r2SCAN gives Ba3InRhO6 [R-3c] an ε_inf of 4.84, a phonon contribution to the static permittivity of 9.61, a refractive index of 2.20, an optical anisotropy Δn of 0.202, a normal-incidence reflectivity from ε∞ of 0.141 and an electronic polarizability of 23.2 Å³ per formula unit.